First-principles data

cobalt metal (Co) (space group P63/mmc, hexagonal), interstitial He, FM, p_He = 1 bar, compound formation neglected by PBEsol on rescaled RPBE geometries (remark: not checked against measurements) => base-10 logarithm of the solid solubility of helium at 100 °C in atoms per matrix atom -69.1, base-10 logarithm of the solid solubility of helium at 400 °C in atoms per matrix atom -40.9, base-10 logarithm of the solid solubility of helium at 800 °C in atoms per matrix atom -27.7